Simulation summary

When the reaction Hf* + 4 F* + 4 CH3OH(g) → Hf vacancy + Hf(OCH3)4(g) + 4 HF(g) at a top Hf atom (originally bonded to already come out onto the surface, 6.3 Å from its site, and has 6 F) on fluorinated (-111)-oriented slab of monoclinic HfO2 with 18.3 × 10¹⁴ fluorine atoms per cm² (1.31 nm² supercell with the surface rebuilt) is calculated with r2SCAN+rVV10 (remark: this method missed its lab check on which materials etch; the surface has many rebuilt forms, and lower ones may exist; the surface is metastable, as it has a lower form), the ΔE_rxn per atom removed (overall reaction) is 4.73 eV. When GaAs (F-43m) at a substitutional Cd doping level of 3.4×10²⁰ cm⁻³ (Ga-site dopant fraction x = 1.56%) (periodically repeated neutral dopants, lattice constants fixed at the undoped r2SCAN values, no SOC) is calculated with LAK on r2SCAN geometries (remark: not checked against measurements), the doping-induced shift of the lowest sublevel of the split valence band edge is -0.390 eV, the lowest-sublevel spectral weight of the split valence band edge Ev is 9 %, the doping-induced shift of the second-lowest sublevel of the split valence band edge is 0.082 eV and the spectral weight carried by the second-lowest component of the split valence band maximum is 90 %. We ran HSE06-D3(BJ)//r2SCAN+rVV10 on the reaction Ru(PhEt)(Et-chd) → Ru(PhEt)* + Et-chd (Ru(PhEt)(Et-chd) = (1-ethyl-1,4-cyclohexadiene)(ethylbenzene)ruthenium) at a full inhibitor layer of (dimethylamino)trimethylsilane (bound by SiMe3(NMe2) + H* → SiC3H9* + C2H7N; 2.8 per nm²), less one molecule per cell, on a-SiO2 with an OH site density of 4.1 sites/nm² (1.45 nm² of surface per supercell) (remark: not checked against measurements; a spectator ligand has slipped on or left its metal; one patch of a glass that a learned potential made; the slab has a lower form) and found that its reaction energy between isolated reactants and isolated products is 1.98 eV. When AlN (P63mc) (wurtzite structure, under a constant hydrostatic pressure of 8 GPa, in tension along [2-1-10], other stresses relaxed, stress and strain counted from the hydrostatic state) is calculated with RPBE (remark: not checked against measurements), the ideal tensile strength σ_ideal at the first Cauchy stress maximum is 30.3 GPa and the nominal tensile strain at the stress maximum is 15 %. When gaseous CH2(SiMe3)2 (name: bis(trimethylsilyl)methane) is calculated with ωB97M-V//ωB97X-D3(BJ), the C 2p character of the orbital vacated on vertical ionization is 72 %, the Si 3p character of the orbital vacated on vertical ionization is 18 %, the H 1s character of the orbital vacated on vertical ionization is 6 % and the root-mean-square (RMS) radius of the orbital from which the electron is removed in vertical ionization is 2.3 Å. When an ordered monolayer of the thiol C4H10S (R-SH → RS* + H*, R = butyl, H* on a surface anion) on bare Cu2O(111) (3.23 molecules per nm², 1 per cell) is calculated with optB88-vdW on rev-vdW-DF2 geometries (remark: this kind of calculation missed its lab check; such changes were mostly too negative; a non-stoichiometric surface may be more stable; includes a rearrangement of the surface), the work function change upon coating (vacuum level shift, no band bending) is -1.35 eV. When wurtzite Al0.67Sc0.33N with Y on 8.33% of the cation sites ((0001) film at +1% biaxial strain, one quasi-random Al28Sc16Y4N48 cell) is calculated with PBEsol (remark: not checked against measurements), the stiffened longitudinal acoustic velocity along c is 7.86 km s⁻¹. When platinum (Fm-3m) (pure shear stress on the (001) plane in the [110] direction) is calculated with PBEsol (remark: not checked against measurements; sensitive to the electronic smearing; in r2SCAN an instability sets in before the peak), the shear strain (engineering) at peak stress is 15.8 %. We ran rev-vdW-DF2 on splitting of surface-bound CoO(acac) into CoO* and acac* at Co(0001) (acac: acetylacetonate) (remark: the saddle has no imaginary mode on a rigid slab) and found that its Co–O distance in the transition state, breaking bond is 2.57 Å, its net QTAIM charge on the adsorbate in the transition state is -1.68 e and its ZPE(TS) − ZPE(reactant state) is -0.08 eV. When a Zn atom (bonded to 4 O; 3.81 Å from the defect) at interstitial H (charge -1; as a hydroxyl; nearest metals Zn at 2.2 Å, Zn at 2.3 Å, Ga at 2.4 Å, In at 2.7 Å and In at 3.0 Å) in am-InGaZnO4 is calculated with HSE06 on r2SCAN geometries (remark: such values missed their lab check; a learned potential made the glass; it may ionize in a larger cell; metals trap two of the electrons, and in HSE06 such forms are almost never as stable as charge +1; includes a lasting rearrangement of the glass), the zinc-67 quadrupolar coupling C_Q is -21.1 MHz. We ran r2SCAN on W_Ni at the Σ5 (310)[001] STGB of CsCl-type NiAl (1 solute atom per 0.78 nm²) (remark: not checked against measurements; the host has moments that may be an artifact) and found that its change in ideal work of separation per segregant atom, Rice-Wang thermodynamic model, segregant at its most favourable site on either fracture surface (negative if embrittling) is 0.59 eV, its solute-induced change in work of separation, with the solute at its most stable site on either fracture surface is 0.12 J m-2 and its solute segregation energy to the free surface of NiAl, substitutional bulk reference, most favourable site on either fracture surface (negative favours segregation) is -0.86 eV. We ran optB86b-vdW on r2SCAN geometries on Hf migration by the vacancy mechanism in CuAl2 (I4/mcm) (on Al's site, paired with a vacancy of Al) (remark: not checked against measurements; activation energies built on it missed their lab check) and found that its activation energy for migration within the (110) plane is 1.58 eV, its upper bound on the 3D migration barrier is 2.76 eV and its highest saddle-point energy for solute jumps, relative to the most stable solute–vacancy pair is 1.57 eV. We ran HSE06-D3(BJ)//r2SCAN+rVV10 on the etch step H2O2(g) → H2O (near the surface, with no covalent bond to it) + O (on its neighbour Si and a further Si), with the surface's Si-Si parted (the first reaction of H2O2 near the Ge-Si back bond of (*Si)2(*SiH)GeH) on Si0.5Ge0.5(100) 2×1 with a single H bonded to each dimer atom (at a site where one Si atom starts bonded to Si at 2.35, Ge at 2.38, Ge at 2.40, Ge at 2.41 Å, 1.22 nm² cell) (remark: r2SCAN+rVV10 missed its lab check on barriers; another bond may react more easily; one random arrangement of the alloy) and found that its energy barrier from the adsorbed state is 1.02 eV, its apparent activation barrier relative to the separated reactants is 0.75 eV, its energy barrier for the back reaction is 5.66 eV and its largest cumulative energy rise between any state and a later one on the reaction pathway is 1.02 eV. When a Zn atom (neighbours O at 1.86, 1.91, 2.05 and 2.06 Å; nearest metal Zn at 2.71 Å; 4.7 Å from the defect) at an O vacancy (charge +1; the missing O was bonded to 4 Zn; nearest metals Zn at 1.7 Å, Zn at 2.0 Å, Zn at 2.4 Å, Zn at 2.5 Å and Zn at 3.4 Å) in amorphous In-Zn oxide (In:Zn = 1:3) is calculated with LAK on r2SCAN geometries (remark: not checked against measurements; a learned potential made the glass; the isotropic part lacks core polarization; this form is never the stable one in HSE06), the a_iso(⁶⁷Zn) is 18.8 MHz, the smallest-magnitude ⁶⁷Zn A-tensor principal component is 17.7 MHz, the ⁶⁷Zn hyperfine principal value (intermediate in magnitude) is 18.0 MHz and the zinc-67 principal hyperfine parameter A of largest magnitude is 20.6 MHz. When SiMe3(NEt2) adsorbed on bare monoclinic WO3(001) (coverage 0.92 per nm², reacted: its Si on 1 O, rearranged, and in the adsorbate 1 Si-C bond opened and 1 C-N bond formed) is calculated with RPBE-D3//r2SCAN+rVV10 (remark: not checked against measurements; electrons probably enter the slab's conduction band, so it's sensitive to the cell and method; other products may be lower), the ΔE_ads, reactive, from the gas phase (exothermic < 0) is -1.95 eV. When the reaction Ru(tmm)(CO)3 → Ru(tmm)(CO)2* + CO (Ru(tmm)(CO)3 = tricarbonyl(trimethylenemethane)ruthenium) at a full inhibitor layer of HCOOH (bound by HCOOH + NH2* → CHO2* + NH3; 4.3 per nm²) on amorphous Si3N4 with surface densities of 4.3 NH2 and 4.3 NH per nm² (surface cell area 1.16 nm², p = 10 Pa) is calculated with transition-state theory on rev-vdW-DF2//r2SCAN+rVV10 (remark: not checked against measurements; an unconfirmed saddle; its edge-sharing tetrahedra may be unusually reactive; one patch of a glass that a learned potential made; the slab has a lower form; with estimated vibrations), the log10(r_net / s⁻¹) per site at 150 °C, competing reactions neglected is -15.3, the log10(r_net / s⁻¹) per site at 250 °C, competing reactions neglected is -12.4 and the log10(r_net / s⁻¹) per site at 350 °C, competing reactions neglected is -10.4.